Task: estimate the r2SCAN meta-GGA result for BePb5S4Te2 (P3m1).
Answer: hole mass (harmonic mean over directions) 1.669 m_e

Q: What does r2SCAN meta-GGA give for Ba4CaTe5 (R-3m)?
A: The hole mass (harmonic mean over directions) is 0.505 m_e.

Q: What does DFT-LDA give for germanium diselenide (I-42d) (external pressure of 4 GPa)?
A: The hole mass (harmonic mean over directions) is 0.253 m_e.

Q: What does r2SCAN meta-GGA give for C₈H₈O₂Se₂ (P-1) (at the lattice parameters of C₈H₈O₂S₂) (remark: doubtful)?
A: The hole mass (harmonic mean over directions) is 2.520 m_e.

Q: What does r2SCAN+D3(BJ) give for Al1 Ga1 Se3 (Cmc2₁)?
A: The hole mass (harmonic mean over directions) is 0.695 m_e.

Q: What does optB88-vdW give for H4 In4 K1 Rb3 Sb4 (R3m) (remark: doubtful)?
A: The hole mass (harmonic mean over directions) is 0.112 m_e.

Q: What does rVV10 give for C₆H₁₄N₈NiO₂ (P2₁/c) (external pressure of 2 GPa) (remark: doubtful)?
A: The hole mass (harmonic mean over directions) is 4.455 m_e.

Q: What does r2SCAN+D3(BJ)-ATM give for C6H11NSe5 (P1) (at 2 GPa) (remark: doubtful)?
A: The hole mass (harmonic mean over directions) is 2.417 m_e.

Task: estimate the rVV10 result for C6H14N4O4Te2 (P-1).
Answer: hole mass (harmonic mean over directions) 1.377 m_e

Q: What does HSE06 hybrid DFT give for ScBiS3 (R3c) (-1% biaxial strain in the (0001) plane) (remark: doubtful: two programs disagree under PBEsol)?
A: The hole mass (harmonic mean over directions) is 0.940 m_e.

Q: What does DFT (PBEsol) give for Ag3 Fr4 Na1 S4 (C2/m) (external pressure of 1 GPa)?
A: The hole mass (harmonic mean over directions) is 1.030 m_e.

Task: estimate the DFT-LDA result for Hf1 Pb1 S3 (R3c) (-2.4% isotropic strain within the (0001) plane).
Answer: hole mass (harmonic mean over directions) 0.554 m_e

Q: What does DFT (PBEsol) give for B2 In1 O6 Tl1 (R-3) (-3% isotropic strain within the (11-20) plane)?
A: The hole mass (harmonic mean over directions) is 1.255 m_e, the energy relative to the unstrained cell is 15.07 meV/atom and the mean in-plane stress, positive in tension is -7.341 GPa.

Q: What does r2SCAN meta-GGA give for Br1 I3 K2 Sn1 (I4mm)?
A: The hole mass (harmonic mean over directions) is 0.136 m_e.

Task: estimate the vdW-DF-C09 result for Ba1 Cl2 Hg1 O2 Pb1 (Cm) (at the lattice parameters of BaPbHgO₂Br₂).
Answer: hole mass (harmonic mean over directions) 2.478 m_e

Q: What does r2SCAN+D3(BJ) give for monoclinic benzene (C₆H₆) (P2₁/c) (remark: doubtful)?
A: The hole mass (harmonic mean over directions) is 2.526 m_e.

Task: estimate the r2SCAN+D3(BJ) result for C1 F1 N1 (I4mm) (remark: doubtful).
Answer: hole mass (harmonic mean over directions) 4.006 m_e

Task: estimate the DFT-LDA result for Na2AlH5 (P4/mmm) (+3.6% biaxial strain in the (110) plane, other dimensions held).
Answer: hole mass (harmonic mean over directions) 0.871 m_e, median energy of the optical transitions 6.407 eV, energy relative to the unstrained cell 5.261 meV/atom and mean in-plane stress, positive in tension 2.407 GPa

Q: What does r2SCAN meta-GGA give for SrHOBr (P63mc)?
A: The hole mass (harmonic mean over directions) is 1.377 m_e.

Q: What does DFT (PBEsol) give for Bi1 H2 Lu1 O2 S2 (Pm) (remark: doubtful)?
A: The hole mass (harmonic mean over directions) is 0.315 m_e.

Q: What does DFT-LDA give for ordered SnTe₀.₁₂₅Se₀.₈₇₅ (Cm)?
A: The hole mass (harmonic mean over directions) is 0.394 m_e.

Q: What does MS0 give for Al1 As2 In4 P3 (Imm2)?
A: The hole mass (harmonic mean over directions) is 0.332 m_e.

Task: estimate the MS-PBEl result for Mg1 Se2 V1 (C2/m).
Answer: hole mass (harmonic mean over directions) 1.363 m_e and largest spin moment on one atom 2.593 μB

Task: estimate the EV93 result for C₇H₈N₄Te (P2₁).
Answer: hole mass (harmonic mean over directions) 5.169 m_e

Q: What does DFT-LDA give for selenium dioxide (Pmc2₁)?
A: The hole mass (harmonic mean over directions) is 2.100 m_e.

Q: What does HSE06 hybrid DFT give for F3 Hg1 Na1 (R3c) (remark: doubtful)?
A: The hole mass (harmonic mean over directions) is 2.181 m_e.

Q: What does optB88-vdW give for C₈H₇ClO₂Ru (P-1) (remark: doubtful)?
A: The hole mass (harmonic mean over directions) is 8.059 m_e.

Task: estimate the AK13 result for Ag1 F7 In2 (R-3m) (remark: doubtful).
Answer: hole mass (harmonic mean over directions) 7.690 m_e

Q: What does r2SCAN meta-GGA give for Pb7 Se3 Te4 (R-3m) (+0.8% [0001] uniaxial strain)?
A: The hole mass (harmonic mean over directions) is 0.136 m_e, the energy relative to the unstrained cell is 0.266 meV/atom and the uniaxial stress, positive in tension is 0.349 GPa.

Q: What does TASK give for Li1 Na1 O2 Zn1 (P3m1) (-3.6% [0001] uniaxial strain)?
A: The hole mass (harmonic mean over directions) is 1.949 m_e.

Task: estimate the DFT (PBEsol) result for Ag1 Br7 Rb2 (I4/mmm) (remark: doubtful).
Answer: hole mass (harmonic mean over directions) 0.239 m_e

Task: estimate the DFT (PBEsol) result for ordered ZnS₀.₁₂₅Se₀.₈₇₅ (P3m1).
Answer: hole mass (harmonic mean over directions) 0.289 m_e